Computed values

We ran HSE06 on r²SCAN geometries on an In atom (bonded to 5 O; 3.26 Å from the defect) at an O vacancy holding two H (charge 0; as two H on metals; the missing O was bonded to 3 In; nearest metals In at 1.9 Å, In at 2.2 Å, In at 2.3 Å, Zn at 2.9 Å and Zn at 3.2 Å) in amorphous In-Ga-Zn oxide (In:Ga:Zn = 4:2:3) (remark: such values missed their lab check, which had only other elements; a learned potential made the glass) and found that its ¹¹⁵In nuclear quadrupole coupling constant (C_Q) is -94 MHz.